With HSE06 on r2SCAN geometries, we obtain for a Ga atom (with a share of the trapped electrons; neighbours O at 1.89, 1.90 and 1.95 Å; nearest metal Zn at 2.42 Å; 1.75 Å from the defect) at an O vacancy (charge 0; the missing O was bonded to 1 In, 1 Ga and 1 Zn; nearest metals Zn at 1.7 Å, Ga at 1.7 Å, In at 2.5 Å, Ga at 2.6 Å and In at 2.9 Å) in amorphous InGaZnO4 (remark: such values missed their lab check; a learned potential made the glass; includes a lasting rearrangement of the glass; the sign means little, as η is near 1) a C_Q (e²qQ/h) of ⁷¹Ga of -17.6 MHz and an electric field gradient asymmetry parameter of 0.97.

Calculations on C on Si's site next to interstitial Cu in α-quartz SiO2 (P3221) (charge +2, spin 1/2, about C1 symmetry, nucleus: Cu with 3 O at 1.80 to 2.14 Å and 1 Si at 2.61 Å, part of the defect and with the most spin) with DD-PBE0 on HSE06 geometries (remark: transition-metal guests' couplings missed their lab check; the orbital term is left out, and may be large) yield a ⁶³Cu anisotropic hyperfine constant b (A∥ = a + 2b) of 306 MHz.